With rev-vdW-DF2, we obtain for CH2CHCH2-precovered Ru(0001) (2.9 CH2CHCH2 per nm²) with adsorbed CH3OH (surface cell area 1.02 nm²) (remark: this method missed its lab check on clean surfaces; it binds differently on the clean surface) a change in adsorption energy from the clean surface (positive if weaker) of 0.20 eV.
Calculations on BaSnO3 in Pm-3m (cubic perovskite structure, in tension along [100], other stresses relaxed) with r²SCAN (remark: past the first instability in r2SCAN) yield a true tensile stress (at 22.5% tensile strain) of 20.3 GPa, a true tensile stress (at 25% tensile strain) of 20.2 GPa, a true tensile stress (at 27.5% tensile strain) of 19.9 GPa and a true tensile stress (at 30% tensile strain) of 19.5 GPa.
Calculations on a Cl atom (bonded to Zr; accepting 2 H bonds from O; one of 4 alike) of intact adsorbed ZrCl4 on β-Si3N4(0001) slab terminated by 6.0 OH and 6.0 NH per square nanometer of surface (0.67 nm⁻² coverage) with HSE06 ΔSCF on r²SCAN+rVV10 geometries (remark: not checked against measurements; the surface is metastable, as it has a lower form; a bond of the surface opens) yield a core-level Cl 2p3/2 binding-energy shift (relative to Cl bonded to Zr in gaseous ZrCl4) of -1.71 eV.
Calculations on Y on Ti's site in rutile TiO2 in P42/mnm (net spin 1 μB at charge 0 and 0 μB at charge -1) with HSE (remark: depends on the cell's size; the host itself traps this carrier about as well) yield a transition level above valence band (0/-1) of 0.29 eV and a transition level below conduction band (0/-1) of 3.13 eV.
With PBEsol at r²SCAN's lattice, we obtain for a S–Bi defect pair (S(Si)–Bi(Si)) in diamond cubic silicon (charge +1, C3v symmetry, atom: the defect's S, with 3 Si as neighbours) a single-atom (Einstein) wavenumber (stiffest axis, with all other atoms held, 64-site cell, one k-point) of 284 cm-1.
With RPBE-D3//r²SCAN+rVV10, we obtain for SiMe2(NMe2)2 adsorbed on bare wurtzite ZnO(10-10) (intact molecule, surface coverage 0.75 nm^-2) (remark: not checked against measurements) an adsorption energy (negative if bound) of -2.10 eV.
Calculations on Li on Zn's site next to Mg on Zn's site in InGaZnO4 in P2/m (Ga and Zn ordered in rows, charge +1, spin 1, about Cs symmetry, nucleus: Ga with 4 O at 1.84 to 1.87 Å, 2.67 Å from the atom with the most spin, mean of 2 alike) with r²SCAN on HSE06 geometries (remark: the isotropic part lacks core polarization; in a test radical the isotropic part was over 25% off the all-electron value) yield an isotropic ⁶⁹Ga hyperfine coupling a of -18.3 MHz and an axial ⁶⁹Ga hyperfine coupling b (A∥ = a + 2b) of 0.26 MHz.
Calculations on Be on B's site next to C on As's site in cubic BAs in F-43m (in its lowest form at each charge) with HSE (remark: not checked against measurements) yield a transition level above valence band (0/-1) of 0.11 eV, a pressure coefficient of the transition level's height above the valence band (0/-1) of -5 meV/GPa and a pressure coefficient of the transition level's depth below the conduction band (0/-1) of -1 meV/GPa.
With r²SCAN, we obtain for W on Si's site near the interface of pseudomorphic Si0.75Ge0.25 on Si(001) (depth 2.0 Å in Si (interface 1), site coordinated by 4 Si) (remark: one site in one model) an effective correlation energy U (charge -1) of 0.20 eV.
Calculations on the etch step (*Ge)(*GeH)(*Si)Si(OH) + HF(g) + HF(g) → (*Ge)(*GeH)(*Si)SiF + HF(g) + H2O(g) (HF replacing OH, with a second HF as the proton's relay) on OH/H-terminated Si0.5Ge0.5(100) (OH on dimer Si, H on dimer Ge, on alternate sides of the row) (four-coordinate silicon site, initial bond distances 1.66 Å to oxygen, 2.37 Å to silicon, 2.39 and 2.46 Å to germanium, 1.22 nm² cell) with RPBE//r²SCAN+rVV10 (remark: not checked against measurements; one random arrangement of the alloy) yield a co-adsorption energy of both molecules before reaction (negative if bound) of -0.49 eV, a reaction energy (from the separated reactants to the separated products) of -0.45 eV, a reaction energy (from the separated reactants to the adsorbed products, before desorption) of -0.65 eV and a desorption energy of both gaseous products of 0.20 eV.
With ωB97M-V/SMD//B3LYP-D4, we obtain for HF-induced Si–Si bond scission in the silicon model cluster Si(SiH3)(OH)2–SiH3 in the aqueous phase (1 extra explicit H2O, 1 M etchant, associative mechanism) (remark: this method missed its lab check) a Gibbs energy barrier at 25 °C (largest rise from the reactants or any minimum reached first) of 88.6 kJ/mol, a log10 of the Eyring rate per bond in s⁻¹ (25 °C, 1 mol/L of etchant) of -2.7 and a log10 of the second-order Eyring rate constant per bond in L mol⁻¹ s⁻¹ (25 °C, dilute limit) of -2.7.
Calculations on the reaction CH3NH* → CH2NH* + H* on Al/Ru-terminated RuAl(110) with rev-vdW-DF2 (remark: not checked against measurements) yield a reaction energy (each species adsorbed separately) of -0.44 eV.